Compound & Symmetry & Case & Theory & Electron affinity χ [eV] \\
\hline
CeY3S6 & P21/m & (010) surface, 3.9 Å film & DFT (r2SCAN) & 3.62 \\